According to PBE+D3(BJ), trigonal TiTaTe4 (No. 164) (uniaxial [11-20] strain of -3%) has a volume per atom of 24.8 Å^3/atom. According to GFN1-xTB (tight binding), orthorhombic Ge5C3 (No. 25) has a volume per atom of 15.1 Å^3/atom. According to r2SCAN, trigonal W2NbCrN4 (No. 156) ((0001) in-plane biaxial strain of -2%) has a volume per atom of 9.5 Å^3/atom. According to MACE-MPA-0 (machine-learned potential), orthorhombic Ti4CN3 (No. 65) (uniaxial [001] strain of +0.8%) has a volume per atom of 9.7 Å^3/atom. At the PBE level, orthorhombic HfTi3O8 (No. 71) ((001) in-plane biaxial strain of +2.4%) shows a volume per atom of 11.6 Å^3/atom. At the PBEsol level, trigonal Pt6GeSi2 (No. 157) (under 8 GPa) shows a volume per atom of 14.2 Å^3/atom. At the PBEsol level, hexagonal Ru11Ni (No. 187) shows a volume per atom of 13.1 Å^3/atom. According to PBE, Cu3Au-type PdAu3 has a volume per atom of 17.2 Å^3/atom. According to LDA, Mo4Se5Te3 (Pm) has a volume per atom of 21.6 Å^3/atom. According to PBEsol, tetragonal SnGeSi14 (No. 111) (uniaxial [001] strain of +4.5%) has a volume per atom of 21.4 Å^3/atom. At the PBE level, trigonal Ga2AlP3 (No. 156) (uniaxial [1-100] strain of +1.2%) shows a volume per atom of 21.3 Å^3/atom. According to PBEsol, ZrTa8AlC6 (P-6m2) (+1.6% biaxial strain in the (0001) plane) has a volume per atom of 13.3 Å^3/atom.